DFT results

HSE06 gives tantalum at an interstitial site in corundum (alumina) (charge +2, spin 1/2, about Ci symmetry, nucleus: O with 4 Al at 1.88 to 2.20 Å and 1 Ta at 2.11 Å, 2.11 Å from the atom with the most spin, mean of 2 alike) (remark: this charge is never the stable one) a ¹⁷O principal hyperfine coupling constant (smallest in magnitude) of 4.90 MHz, a ¹⁷O HFC principal value Aii (second largest in magnitude) of 8.38 MHz, a largest-magnitude principal value of the ¹⁷O hyperfine tensor of -10.1 MHz and a core-polarization contribution to the ¹⁷O isotropic hyperfine coupling constant of 3.02 MHz.
PBEsol ΔSCF on r2SCAN+rVV10 geometries gives a surface Ti atom (bonded to 2 F and 4 O, and to O of the adsorbate; 1.4 Å below the adsorbate-free surface's top heavy atom) beside intact adsorbed iPrOH on F-covered anatase TiO2(101) surface with 5.2 nm⁻² terminal and 5.2 nm⁻² bridging F (surface concentration Γ = 0.86 nm⁻²) (remark: its lab check passed, but had no case like this; less sure, as electrons probably drifted into a level that the hole pulls down; less sure for a transition metal in a compound) a binding energy offset of the titanium 2p3/2 photoemission peak from the substrate's own peak of 0.68 eV.
r2SCAN+rVV10//rev-vdW-DF2 gives SiH3Cl adsorbed on (112)-oriented, Si-terminated tetragonal WSi2 after prior adsorption of 16.9 F atoms/nm² (simulation cell of 1.24 nm² in the surface plane) (remark: the same calculation in rev-vdW-DF2 missed its lab check on clean surfaces; the surface itself rearranges; the layer has a lower arrangement that the search missed; may include a further rebuilding of the surface) a chemisorption or physisorption energy (negative if bound) of -0.30 eV and a change in E_ads with respect to the pristine surface (positive = less strongly bound) of 0.05 eV.
ωB97M-V//r2SCAN+rVV10 predicts that SiH2Cl2 precursor or reactant on an unpassivated monoclinic ZrO2(001) surface (coverage 0.93 per nm², reacted: split into SiH2 (on O and Zr) and 2 × Cl (on Zr), 2 Si-Cl bonds opened) (remark: not checked against measurements; the surface is metastable, as it has a lower form; other products may be lower) has a reactive chemisorption energy, gas-phase reference (negative = exothermic) of -4.00 eV.
rev-vdW-DF2 gives the band of the Si-O stretch of OH bonded to Si (mixed with the motion of the slab's own bonds; bend of OH bonded to Si; the higher in wavenumber of 2 such; 2 modes per cell) at the reacting site after the step O-H* + SiMe3(NEt2) → O-SiMe2(NEt2)* + CH4 on α-cristobalite SiO2(101) surface with 4.9 single silanol groups per nm² (lateral cell size 1.6 nm²) (remark: such values missed their lab check in r2SCAN+rVV10; the product may have lower forms) an ω_harm (intensity-weighted mean) of 946 1/cm.
PBEsol on HSE06 geometries gives a pair made of an oxygen vacancy and an aluminum-for-silicon substitution in zirconium silicate in I4_1/amd (charge 0, spin 1/2, about Cs symmetry, nucleus: Si with 4 O at 1.63 to 1.65 Å, 5.51 Å from the atom with the most spin) (remark: the isotropic part lacks core polarization) an isotropic HFCC of ²⁹Si of -18.0 MHz and an anisotropic ²⁹Si hyperfine constant b (A∥ = a + 2b) of -0.54 MHz.
PBEsol on HSE06 geometries gives a pair made of fluorine at an interstitial site and a gallium-for-indium substitution in bixbyite indium oxide (charge 0, spin 1/2, on the In site with 6 O at a mean 2.18 Å, about C1 symmetry, nucleus: F with 2 In at 2.11 to 2.14 Å and 1 O at 2.34 Å, part of the defect, 2.34 Å from the atom with the most spin) a net spin within the atom's Voronoi cell of 0.070 electrons.
ωB97M-V/C-PCM//B3LYP-D4 predicts that the aqueous cleavage of the Si-N bond of Si(NH2)2-NH in the ring Si(NH2)2NH(SiH2NH)3 (a cluster model of silicon nitride) by H3PO4 (3 further explicit waters, etchant at 1 mol/L, associative path) (remark: this method missed its lab check; the change with temperature is unreliable; ωB97M-V's Si-N barriers are far below those from measured etch rates) has a log10 of the per-bond transition state theory rate in s⁻¹ at 80 °C in 1 M etchant of 6.5 and a log10 of the per-bond transition state theory rate in s⁻¹ at 160 °C in 1 M etchant of 5.7.